r2SCAN meta-GGA predicts that monoclinic In3BiSe (No. 11) has an energy of formation of -0.23 eV per atom.

DFT (PBEsol) predicts that a substitutional Sb impurity at the Nb site in orthorhombic Ca5NbN4F2 (No. 38) (1/4 substitution) has a substitution energy of 4.00 eV.